formula	symmetry	case	theory	remark	result
rock-salt TaC	Fm3̄m	bismuth-on-tantalum substitution, substituted fraction x = 1/27	DFT-HSE06	-	density of states N(E) averaged over approximately E_F ± 0.4 eV 0.213 states/eV per atom
Ti₅Si₃	P6₃/mcm	-	DFT-HSE06	-	density of states N(E) averaged over approximately E_F ± 0.4 eV 0.410 states/eV per atom
MnRhPt6	I4/mmm	-	DFT-PBEsol	-	density of states N(E) averaged over approximately E_F ± 0.4 eV 1.129 states/eV per atom; maximum spin magnetic moment on a single atom 3.881 μ_B
Ti5V2C3	R-3m	-	BEEF-vdW	-	density of states N(E) averaged over approximately E_F ± 0.4 eV 0.876 states/eV per atom
Ni₈Ti₃Sc	R3m	-	DFT-HSE06	-	density of states N(E) averaged over approximately E_F ± 0.4 eV 0.627 states/eV per atom
HgSn₅Se₆	C2/m	lead-on-tin substitution (site 1 of 3), substituted fraction x = 1/15	HSE12s	-	density of states N(E) averaged over approximately E_F ± 0.4 eV 0.157 states/eV per atom
Sn₂Si₆C₂Ge₅P	Cm	middle dopant–dopant configuration	mBEEF	-	density of states N(E) averaged over approximately E_F ± 0.4 eV 0.139 states/eV per atom
Ir₃Sc₅	P6₃/mcm	neutral hydrogen at an interstitial site, cell size N_atoms = 32	DFT-r2SCAN	-	density of states N(E) averaged over approximately E_F ± 0.4 eV 0.720 states/eV per atom
BiAu₃Mg₄	R3̄m	-	AM05	-	density of states N(E) averaged over approximately E_F ± 0.4 eV 0.298 states/eV per atom
GaPd₂Mg	P4/mmm	zinc-on-gallium substitution, substituted fraction x = 1/8	DFT-r2SCAN	-	density of states N(E) averaged over approximately E_F ± 0.4 eV 0.377 states/eV per atom
Zn₇Pt	Fm3̄m	-	DFT-HSE06	-	density of states N(E) averaged over approximately E_F ± 0.4 eV 0.199 states/eV per atom
AlB2-type UB₂	-	-	r²SCAN+SOC	-	density of states N(E) averaged over approximately E_F ± 0.4 eV 1.008 states/eV per atom
Ta3NbRu4	P4/mmm	-	DFT-r2SCAN	-	density of states N(E) averaged over approximately E_F ± 0.4 eV 0.769 states/eV per atom
Zr5Ge3	P63/mcm	-	optB88-vdW	-	density of states N(E) averaged over approximately E_F ± 0.4 eV 0.548 states/eV per atom
Ca2TaIr4Ga3	C222	Si substituting for Ga (4-fold site), 1 in 9	vdW-DF2	-	density of states N(E) averaged over approximately E_F ± 0.4 eV 0.552 states/eV per atom
CuZr₅Sb₃	P6₃/mcm	iron-on-copper substitution, substituted fraction x = 1/4	HISS	-	density of states N(E) averaged over approximately E_F ± 0.4 eV 0.464 states/eV per atom
Ta2NbFe8Ga	P3m1	neutral Fe vacancy (site 3 of 4), 36-atom cell	DFT-PBEsol	doubtful: the cell isn't fully relaxed	density of states N(E) averaged over approximately E_F ± 0.4 eV 1.081 states/eV per atom; near-E_F spin polarization 0.65 %; total magnetic moment per cell 4.867 μ_B; maximum spin magnetic moment on a single atom 1.415 μ_B
PbSnPd₆Mg₄	C2/m	-	r²SCAN+rVV10+SOC	-	density of states N(E) averaged over approximately E_F ± 0.4 eV 0.350 states/eV per atom
β-MoGe₂	I4/mmm	lead-on-molybdenum substitution, Pb doping level: 6.25%	DFT-HSE06	-	density of states N(E) averaged over approximately E_F ± 0.4 eV 0.234 states/eV per atom
Ga₉Ir₂Y₃	C2/m	-	DFT-r2SCAN	-	density of states N(E) averaged over approximately E_F ± 0.4 eV 0.240 states/eV per atom
C15 Cr₂Ti	-	gallium-on-titanium substitution, substituted fraction x = 1/8	r²SCAN-L	-	density of states N(E) averaged over approximately E_F ± 0.4 eV 0.786 states/eV per atom
In₂AgSc₃	P3̄m1	gold-on-silver substitution, substituted fraction x = 1/6	HSE12s	-	density of states N(E) averaged over approximately E_F ± 0.4 eV 0.537 states/eV per atom
Ru₈Ni	I4/mmm	-	vdW-DF3-opt1	-	density of states N(E) averaged over approximately E_F ± 0.4 eV 1.057 states/eV per atom
Ga₃Ag₅Sr₂	P4̄m2	neutral antisite gallium on the silver sublattice (site 2 of 4), cell size N_atoms = 30	DFT-PBEsol	-	density of states N(E) averaged over approximately E_F ± 0.4 eV 0.410 states/eV per atom